BaBe(PO4)F (space group Cc, no. 9) | DFT (r2SCAN) | C44 48.4 GPa | C55 34.8 GPa | C66 37.9 GPa | C15 -0.9 GPa | C25 -0.7 GPa | C35 1.6 GPa